Calculated properties

HSE06 hybrid DFT predicts that the (001) facet of manganese fluorotitanate in Fm-3m (15.8 Å thick film) has a calculated E$_{g}$ of 4.02 eV.
EAM (force field) predicts that Co$_{2}$AgCu in P3m1 has a C$_{44}$ of 36.98 GPa and a polycrystalline Poisson's ratio ν (Hill average) of 0.364.
r2SCAN+SOC predicts that the (110) facet of Ta$_{3}$Si in I-4 (14.4 Å thick film) (remark: doubtful: it includes the strain energy of another functional's geometry) has a surface energy γ of 2.56 J m⁻².
HISS+SOC gives the (100) surface of LaScP in I4/mmm (6.3 Å film) a calculated E$_{g}$ of 0.00 eV.
DFT-LDA gives the (11-20) facet of Ga$_{3}$AlPSb$_{3}$ in P3m1 (8.4 Å thick film) an electron affinity χ of 3.99 eV.
HISS predicts that Ba$_{3}$RuN$_{3}$ in P6$_{3}$/m has a calculated E$_{g}$ of 0.00 eV.
r2SCAN meta-GGA predicts that YFe2O6 in P-31m has a largest single-site spin moment (m$_{max}$) of 2.057 μ_B.
HSE06 hybrid DFT gives a sulfur substitutional on phosphorus (SP) (site 2 of 3) in In$_{5}$GaP$_{6}$ in P1 (on 1 of 18 sublattice sites) (remark: doubtful: it includes the strain energy of another functional's geometry) a substitution energy E$_{sub}$ of 0.63 eV.
HSE06 hybrid DFT predicts that the (010) surface of Tl5Cl3Br2 in C2/m (6.6 Å film) has a calculated min. direct gap of 3.640 eV.
MACE-MPA-0 (machine-learned potential) gives TiCrAlC in P-6m2 a formation enthalpy of -0.45 eV per atom.
PET-OMAD-S+D3(BJ) (machine-learned potential) gives Ba$_{2}$MgH$_{6}$ in P-3m1 an average volume per atom of 13.0 Å3/atom.
DFT (PBEsol) gives the (010) facet of ZrTiMo$_{2}$C$_{4}$ in C2/m (6.2 Å thick film) a WF of 3.89 eV.
OFR2 predicts that the (100) facet of Ta$_{5}$Ru in C2/m (19.4 Å thick film) (remark: doubtful: it includes the strain energy of another functional's geometry) has a surface energy γ of 3.30 J m⁻².
r2SCAN meta-GGA gives the (110) facet of ZrPtZnIn in F-43m (6.9 Å thick film) a density of electronic states g(E) within roughly 0.2 eV on either side of the Fermi level of 0.602 states/eV per atom.
r2SCAN meta-GGA predicts that CaYPt$_{4}$In$_{2}$ in P-6m2 has a calculated E$_{g}$ of 0.00 eV.
PET-OMat-S (machine-learned potential) gives a neutral sulfur-on-tin antisite defect (SSn) (next to 5 As and 1 S) in Sn$_{4}$As$_{3}$S in Cmmm (32-atom supercell, referenced to the pure elements) a formation enthalpy of 0.59 eV.